{"formula": "β-lithium aluminide", "sg": "Fd-3m", "case": "no grain boundaries, completely diffuse surface scattering, orientation average", "xc": "PBEsol + a Boltzmann size-effect model", "remark": "not checked against measurements; its bulk resistivity comes from a calculation that missed its lab check", "295 K resistivity of a 5 nm-thick film [μΩ·cm]": 65.3, "295 K resistivity of a 10 nm-thick film [μΩ·cm]": 50.2, "295 K resistivity of a 20 nm-thick film [μΩ·cm]": 41.9, "295 K resistivity of a 50 nm-thick film [μΩ·cm]": 36.8}
{"formula": "N DB with three Ga back bonds near the Al2O3/(0001) GaN interface", "case": "1.1 Å into the GaN from interface 2, the N face, (000-1), of GaN against Al2O3, total charge 0, reaction: among the atoms of N• + H2, a step that breaks N-H and forms N-H", "xc": "DFT (r2SCAN)", "remark": "one path at one site in one model; a more direct path may be much lower; not checked against measurements", "barrier for the forward reaction [eV]": 0.54, "barrier height for the reverse reaction [eV]": 0.54}
{"formula": "MoSi2 (molybdenum disilicide)", "sg": "I4/mmm", "case": "isolated 1.81 nm thick (110) slab, 8-atomic-layer slab, ordered O adsorption on the top side at a coverage of 5.6 × 10¹⁴ atoms/cm², conduction along [1-1-1] at 300 K", "xc": "DFT (r2SCAN)", "remark": "not checked against measurements", "ballistic conductance per unit width [G₀/nm]": 4.91, "conductance per unit cross-section in the ballistic limit [×10¹⁵ S/m²]": 0.210, "Sharvin conductance per unit area relative to the bulk value": 1.55, "fraction of bulk conductivity at the same constant scattering time": 0.875, "ballistic conductance relative to the clean film along the same crystal direction": 0.767}
{"formula": "Co(CO)(NO)(ads) → Co(NO)(ads) + CO(ads) on mixed-terminated (Co/Si) CoSi(100)", "xc": "RPBE//rev-vdW-DF2", "remark": "this method puts whole depositions too far uphill", "ΔE_rxn (species adsorbed separately) [eV]": 0.10}
{"formula": "untwisted (0°) InSe bilayer with AbbA BccB interlayer registry", "case": "site letters run upward, cations lowercase and anions uppercase, doped between two symmetric gate electrodes, Fermi statistics at 300 K, nuclei fixed", "xc": "rev-vdW-DF2", "remark": "not checked against measurements", "proportion of carriers residing in layer 1 from the bottom for a total sheet hole density of 3×10¹³ cm⁻²": 0.50, "proportion of carriers residing in layer 2 from the bottom for a total sheet hole density of 3×10¹³ cm⁻²": 0.50, "proportion of carriers residing in layer 1 from the bottom for a total sheet hole density of 1×10¹³ cm⁻²": 0.50, "proportion of carriers residing in layer 2 from the bottom for a total sheet hole density of 1×10¹³ cm⁻²": 0.50, "proportion of carriers residing in layer 1 from the bottom for a total sheet hole density of 0.3×10¹³ cm⁻²": 0.50, "proportion of carriers residing in layer 2 from the bottom for a total sheet hole density of 0.3×10¹³ cm⁻²": 0.50}
{"formula": "polar orthorhombic ZrO2 with Ge substituting for 6.25% of the cations", "case": "film orientation (111), 0% biaxial strain, Zr30Ge2O64 simulation cell, one quasi-random structure", "xc": "DFT (PBEsol)", "remark": "not checked against measurements", "a [angstrom]": 5.288, "cell length b [angstrom]": 5.023, "lattice parameter c [angstrom]": 5.050}
{"formula": "gas-phase dissociative ionization e⁻ + Ir(MeCp)(CO)2 → Ir(MeCp)(CO) + CO⁺ + 2 e⁻", "xc": "r²SCAN-D4//ωB97X-D3(BJ)", "remark": "not checked against measurements; a ground state's spin is unsure", "0 K thermochemical limit for the reaction [eV]": 16.92}
{"formula": "GaLi2Pd", "sg": "F-43m", "xc": "RPBE + Boltzmann transport", "remark": "the same calculation in r2SCAN missed its lab check", "carrier mean free path of the electrons at 295 K, as the ρλ product over the electron-phonon resistivity [nm]": 8.92, "current-weighted mean electron scattering length λ_mfp at 295 K [nm]": 9.42}
{"formula": "RuS2 + S⁺ + 2e⁻ channel in the electron ionization of gas-phase RuS3", "xc": "r²SCAN-D4//ωB97X-D3(BJ)", "remark": "not checked against measurements; a ground state's spin is unsure", "0 K thermochemical limit for the reaction [eV]": 14.55}
{"formula": "InGaZnO4 (IGZO)", "sg": "P2/m", "case": "Se on the O site (Se(O)), Ga and Zn arranged in rows, +2 charge state, oxygen site bonded to 2 Ga at 1.90 Å and 2 Zn at 1.99–2.34 Å", "xc": "DFT (r2SCAN)", "remark": "such values missed their lab check, which had only other elements", "initial-state Zn 2p BE shift vs. pristine bulk (one atom, 2.3 Å from defect center) [eV]": 1.87, "Ga 2p core-electron binding energy shift ΔCEBE referenced to defect-free bulk (initial-state model, mean of 2 atoms at a distance of 2.4 Å from the defect centre) [eV]": 1.00, "initial-state Zn 2p BE shift vs. pristine bulk (one atom, 3.0 Å from defect center) [eV]": 1.27, "initial-state In 3d BE shift vs. pristine bulk (one atom, 3.2 Å from defect center) [eV]": 0.76, "initial-state In 3d BE shift vs. pristine bulk (one atom, 4.0 Å from defect center) [eV]": 0.93}
{"formula": "gas-phase reaction Mo(CH2CHCH2)Cp(CO)2 → Mo(CH2CHCH2)(CO)2 + Cp", "xc": "r²SCAN-D4//PBE0-D3(BJ)", "remark": "not checked against measurements; a ground state's spin is unsure", "ΔH_r(T = 298 K) [kJ/mol]": 451.2}
{"formula": "reaction Mo(HN(CH3)2)(N(CH3)2)N* → Mo(N(CH3)2)N* + HN(CH3)2* on Mo/N-terminated β-Mo2N(001)", "xc": "harmonic transition-state theory on rev-vdW-DF2", "remark": "this method missed its lab check on barriers", "200 °C forward rate constant, log10(k/s⁻¹)": 2.8, "300 °C forward rate constant, log10(k/s⁻¹)": 4.7, "400 °C forward rate constant, log10(k/s⁻¹)": 6.0, "log10 of the backward rate constant in site⁻¹ s⁻¹ at 300 °C and unit coverages": 3.2}
{"formula": "clean Cu(111)", "case": "reaction Ru(chd)(CO)3 → Ru(chd)(CO)2* + CO* (Ru(chd)(CO)3 = tricarbonyl(1,3-cyclohexadiene)ruthenium), surface cell area 0.88 nm²", "xc": "RPBE//r²SCAN+rVV10", "remark": "not checked against measurements", "ΔE_r for forming the adsorbed products from the non-interacting reactants [eV]": 0.94}
{"formula": "a single Ru adatom on W(110) under 3% of biaxial tension", "xc": "r²SCAN+rVV10", "d_TS(ad–W), shortest, lowest-barrier hop [angstrom]": 2.34, "vertical distance above the clean surface's outermost atom at the saddle of the minimum-barrier hop [angstrom]": 1.81, "Bader charge at the saddle point of the lowest-barrier hop [e]": -0.58, "Hirshfeld spin moment (absolute value) of the diffusing adatom at the top of the lowest hopping barrier [μB]": 0.00}
{"formula": "clean Mo(110)", "case": "Si atom (bonded to N and 3 C; one of 2 alike) of intact adsorbed SiMe3(NHSiMe3), adsorbed at a surface density of 0.89 × 10¹⁴ per cm²", "xc": "RPBE ΔSCF on r²SCAN+rVV10 geometries", "remark": "not checked against measurements; the hole is probably overscreened in this small cell", "core-level Si 2p3/2 binding-energy shift (relative to Si bonded to N and 3 C in gaseous SiMe3(NHSiMe3), after adding the adsorbate-free surface's work function) [eV]": -0.15}
{"formula": "the gas-phase reaction AlMe2(hmds) → AlMe2 + hmds", "case": "hmds: bis(trimethylsilyl)amido", "xc": "ωB97M-V//PBE0-D3(BJ)", "remark": "not checked against measurements", "bond dissociation enthalpy, ΔH_298 [kJ/mol]": 483.3, "Δ_rG (298 K, 1 bar) [kJ/mol]": 422, "Δ_rG (500 K, 1 bar) [kJ/mol]": 379, "Δ_rG (700 K, 1 bar) [kJ/mol]": 338}
{"formula": "gaseous Ge(tBu)4", "xc": "PBE0-D3(BJ)", "d_Ge-C (central atom-ligand bond) [angstrom]": 2.036, "intrinsic atomic orbital (IAO) charge of the central Ge atom [e]": 0.79, "QTAIM charge on the central Ge [e]": 1.42}
{"formula": "gas-phase dissociative ionization e⁻ + Al(SiMe3)Cl → Al(SiMe3) + Cl⁺ + 2 e⁻", "xc": "r²SCAN-D4//ωB97X-D3(BJ)", "remark": "not checked against measurements", "0 K thermochemical limit for the reaction [eV]": 17.40}
{"formula": "wurtzite Al0.67Sc0.33N with O on 12.5% of the anion sites and compensating vacancies on 4.17% of the cation sites", "case": "stress-free, one quasi-random Al30Sc16N42O6 cell", "xc": "DFT-LDA", "piezoelectrically stiffened longitudinal sound velocity along the c axis [km/s]": 8.20}
{"formula": "gas-phase DEA reaction WHF3 + e⁻ → WF3⁻ + H", "xc": "B2GP-PLYP-D3(BJ)//ωB97X-D3(BJ)", "remark": "not checked against measurements", "0 K thermochemical limit for the reaction [eV]": 1.55}
{"formula": "TiSi2 (titanium disilicide)", "sg": "Fddd", "case": "C54-type structure, setting with b < a < c, sheared along [010] on the (001) plane, remaining stresses relaxed to zero", "xc": "DFT (r2SCAN)", "initial shear modulus [GPa]": 120}
{"formula": "H-precovered Si(001)-(2×1), reaction site excepted, with one Ga atom as the nearest non-bonded top-layer neighbour of like type", "case": "reaction SiH2Cl2(g) → SiH2Cl* + Cl* (dissociative adsorption) at the two atoms of one dimer (bare Si and bare Si), Ga without H, 2.36 nm² supercell", "xc": "HSE06-D3(BJ)//r²SCAN+rVV10", "remark": "not checked against measurements", "binding energy before reaction (negative if bound) [eV]": -0.66, "ΔE_rxn from the separated reactants to the product [eV]": -2.61}
{"formula": "SiH3 adsorbed on the clean TiN(100) surface", "case": "adsorbed as the whole molecule, 0.86 per square nanometre", "xc": "r²SCAN+rVV10", "remark": "the program warned about an electronic state", "total Bader charge summed over the adsorbate atoms, net of nuclear charge [e]": -0.53, "ΔΦ_ads [eV]": 0.76, "absolute Hirshfeld spin moment of the adsorbate [μB]": 0.00}
{"formula": "[Ga(C2H2O2S)(H2O)4]⁺(aq)", "case": "octahedral, singlet, ligand bound by 1 carboxyl O and 1 thiol S; ligand, in any protonation state: thioglycolate", "xc": "B3LYP-D4/C-PCM with no outer waters", "r(O–H) for the most positive H [angstrom]": 0.973, "ZPE [kJ/mol]": 375.2, "co-ordination number of the gallium centre": 6}
{"formula": "polar orthorhombic (Pca21) HfO2 with Bi on 12.5% of the cation sites and compensating vacancies on 3.12% of the O sites", "case": "stress-free, one quasi-random Hf28Bi4O62 cell", "xc": "DFT-LDA", "remark": "not checked against measurements", "a [angstrom]": 5.257, "cell length b [angstrom]": 5.032, "lattice parameter c [angstrom]": 5.055}
{"formula": "zinc-blende boron phosphide", "case": "Li in an interstitial position (Li(i)), 1×10²⁰ cm⁻³ of defects in the +1 charge state, neglecting phonon-carrier scattering", "xc": "PBEsol (partly with r²SCAN force constants) + T-matrix and Boltzmann transport", "remark": "the same calculation in r2SCAN missed its lab check on dopants that give free carriers", "phononic thermal conductivity k_ph at 200 K [W/mK]": 664, "phononic thermal conductivity k_ph at 400 K [W/mK]": 267, "phononic thermal conductivity k_ph at 600 K [W/mK]": 170}
{"formula": "elementary step Ti(C2H4)(CH3)Cl2* + * → Ti(CH3)Cl2* + C2H4* on Al-terminated Al3Ti(110)", "xc": "harmonic transition-state theory on r²SCAN+rVV10//rev-vdW-DF2", "remark": "the same calculation in rev-vdW-DF2 missed its lab check on barriers", "200 °C forward rate constant, log10(k/s⁻¹)": 6.6, "300 °C forward rate constant, log10(k/s⁻¹)": 7.8, "400 °C forward rate constant, log10(k/s⁻¹)": 8.7}
{"formula": "Si-N bond scission by aqueous H2SO4 in Si(NH2)3-N(SiH3)2 (a model cluster for Si3N4)", "case": "3 additional explicit water molecules, 1 M preassociated etchant, associative pathway", "xc": "ωB97M-V/C-PCM//B3LYP-D4", "remark": "this method missed its lab check; the change with temperature is unreliable; probably overstates the barrier, as another protonated group would leave first; ωB97M-V's Si-N barriers are far below those from measured etch rates", "common logarithm of the transition-state theory (TST) rate per bond per second with 1 molar pre-associated etchant at 80 °C": -0.3, "common logarithm of the transition-state theory (TST) rate per bond per second with 1 molar pre-associated etchant at 160 °C": 1.9}
{"formula": "Cl-modified H-Si(111) (originally one H on each top Si, 5.2 Cl/nm² in place of H)", "case": "recoil ejection of SiCl from the surface, surface-normal impulse toward the vacuum on all of SiCl, linked to the slab by 3 Si–Si bonds, its Si located 2.07 Å below the uppermost atom, 1.15 nm² cell at 0 K", "xc": "DFT (r2SCAN)", "remark": "this method missed its lab check on differences between elements' cohesive energies", "frozen-fragment dissociation energy for loss of neutral SiCl [eV]": 6.21}
{"formula": "GaN:Mg,Hf (12.5 and 12.5 cat%, respectively), layered hexagonal structure with the layers fixed flat", "case": "fully relaxed, single Ga36Mg6Hf6N48 SQS", "xc": "DFT (r2SCAN)", "remark": "not checked against measurements", "energy above the wurtzite phase [meV per formula unit]": 285.8}
{"formula": "Sc(CH3C(O)CHC(CH2)O)(acac)2 adsorbed on Sc/Si-terminated ScSi(010) (axes c < a < b)", "case": "acac: acetylacetonate", "xc": "rev-vdW-DF2", "remark": "the program warned about an electronic state", "minimum adsorbate–surface Sc–Si distance [angstrom]": 2.84, "shortest adsorbate-surface Sc-Sc bond length [angstrom]": 3.36, "minimum adsorbate–surface C–Sc distance [angstrom]": 2.46, "minimum adsorbate–surface O–Sc distance [angstrom]": 2.03, "r_max(C–C), adsorbate-internal bonds [angstrom]": 1.51, "maximum Sc–O bond distance in the adsorbate [angstrom]": 2.29}
{"formula": "an O vacancy with added S near the interface of amorphous SiO2 on amorphous InGaZnO4 (model 2)", "case": "1.7 Å into the amorphous SiO2 from interface 1", "xc": "hybrid DFT (HSE06)", "remark": "one site in one model; not checked against measurements", "dissociation energy for release of a free S atom, defect charge q = 0 in both initial and final states [eV]": 5.24, "S binding energy with E_F at the conduction band edge of a-InGaZnO4 (free-atom reference, positive = bound) [eV]": 5.24}